Crystal, Space group, Case, Functional, Remark, Total spin magnetic moment of the cell [μ_B], Highest spin moment of any atom [μ_B], max. abs. orbital moment on a single atom [μ_B]
Cu2B2S3Se, C2, "Pd substituting for Cu, 1 in 8", PBEsol+SOC, doubtful, 0.394, 0.132, 0.017